amorphous Si2N2O with 1.7 NH2, 3.4 OH and 3.4 NH per nm², etch step (*NH)2(*O)Si(OH) + HF(g) + H2O(g) → (*NH)2(*O)SiF + H2O(g) + H2O(g) (HF replacing OH, with H2O as the proton's relay), at the Si that starts bonded to O at 1.62, O at 1.66, N at 1.70 and N at 1.73 Å, whose 1.62 Å bond breaks, 1.18 nm² cell by r2SCAN+rVV10 (remark: one patch of a glass that a learned potential made; one site of one small amorphous model; the surface is metastable, as it has a lower form) => highest occupied level of the slab (before the step, relative to vacuum) -5.58 eV, lowest unoccupied level of the slab (before the step, relative to vacuum) -1.15 eV
otherwise H-covered Si(001)-2×1, with its top layer of Ge, reaction GeH2C4H9* → GeH3* + CH2C(CH3)2(g) (β-hydride elimination; the group's β H atom goes to the Ge atom that bore the alkyl) at the two atoms of one dimer (Ge-GeH2C4H9 and Ge-H), 2.36 nm² surface cell by r2SCAN+rVV10 (remark: its k-points omit Γ, so the gap may be too wide) => highest occupied level of the slab (before the step, relative to vacuum) -5.15 eV, lowest unoccupied level of the slab (before the step, relative to vacuum) -3.14 eV, highest occupied level of the slab (after the step, with any gaseous product gone, relative to vacuum) -5.30 eV
hydroxylated α-Al2O3(0001) surface with 15.3 nm⁻² of bridging OH, reaction O-H* + O-Al(OH)2* → (O)2Al(OH)* + H2O (condensation; following O-H* + AlMe3 → O-AlMe2* + CH4 and then O-AlMe2* + H2O → O-AlMe(OH)* + CH4 and then O-AlMe(OH)* + H2O → O-Al(OH)2* + CH4; the grafted Al is bonded to one O and one OH of the surface), 1.37 nm² surface cell by r2SCAN+rVV10 => highest occupied level of the slab (before the step, relative to vacuum) -5.74 eV, lowest unoccupied level of the slab (before the step, relative to vacuum) -0.69 eV, change in the cell's outward dipole (at the transition state, from the surface before the step) -0.31 e Å
α-cristobalite SiO2(101) slab with 4.9 single Si–OH groups per square nanometer of surface, reaction Al-O-H* + LaCp3 → Al-O-La(C5H5)2* + CpH (next cycle's ligand exchange; following O-H* + AlMe3 → O-AlMe2* + CH4 and then O-AlMe2* + H2O → O-AlMe(OH)* + CH4 and then O-AlMe(OH)* + H2O → O-Al(OH)2* + CH4; the grafted Al is bonded to one O and one OH of the surface), 1.63 nm² surface cell by r2SCAN+rVV10 (remark: the reference surface relaxed to a lower form; the starting fragment isn't quite the equation's) => highest occupied level of the slab (after the step, with any gaseous product gone, relative to vacuum) -5.78 eV, lowest unoccupied level of the slab (after the step, with any gaseous product gone, relative to vacuum) -1.96 eV, change in the cell's outward dipole (after the step, with any gaseous product gone, from the surface before the step) 0.51 e Å
β-Si3N4(0001) surface with 6.0 NH2/nm² and 6.0 NH/nm², reaction Ga-N-H* + AlMe3 → Ga-N-AlMe2* + CH4 (next cycle's ligand exchange; following N-H* + GaMe3 → N-GaMe2* + CH4 and then N-GaMe2* + NH3 → N-GaMe(NH2)* + CH4 and then N-GaMe(NH2)* + NH3 → N-Ga(NH2)2* + CH4; the grafted Ga is bonded to one N and one NH2 of the surface), 1.50 nm² surface cell by r2SCAN+rVV10 => highest occupied level of the slab (after the step, with any gaseous product gone, relative to vacuum) -4.62 eV, lowest unoccupied level of the slab (after the step, with any gaseous product gone, relative to vacuum) -0.94 eV, change in the cell's outward dipole (after the step, with any gaseous product gone, from the surface before the step) -0.11 e Å
H/Si(111) at a coverage of one H on every top-layer Si atom, etch step (*Si)GeH2Cl + H(g) → *Si• + GeH3Cl(g) (H• breaking the last Ge-Si back bond, from the Ge side), 1.15 nm² supercell by r2SCAN+rVV10 (remark: its k-points omit Γ, so the gap may be too wide) => highest occupied level of the slab (before the step, relative to vacuum) -5.34 eV, lowest unoccupied level of the slab (before the step, relative to vacuum) -3.91 eV, highest occupied level of the slab (after the step, with any gaseous product gone, relative to vacuum) -5.06 eV, lowest unoccupied level of the slab (after the step, with any gaseous product gone, relative to vacuum) -3.94 eV
clean GaP(110), reaction Zn(C2H5)2(g) → ZnC2H5* + C2H5* (dissociative adsorption; ZnC2H5 goes to the P atom and C2H5 to the Ga atom) at two bonded surface atoms (bare Ga and bare P), 1.25 nm² cell by r2SCAN+rVV10 (remark: its k-points omit Γ, so the gap may be too wide) => highest occupied level of the slab (before the step, relative to vacuum) -5.79 eV, lowest unoccupied level of the slab (before the step, relative to vacuum) -3.92 eV
bare (110) face of InP, reaction As(CH3)3(g) → As(CH3)2* + CH3* (dissociative adsorption; As(CH3)2 goes to the P atom and CH3 to the In atom) at two bonded surface atoms (bare In and bare P), 1.47 nm² surface cell by r2SCAN+rVV10 (remark: its k-points omit Γ, so the gap may be too wide) => highest occupied level of the slab (before the step, relative to vacuum) -5.61 eV, lowest unoccupied level of the slab (before the step, relative to vacuum) -3.66 eV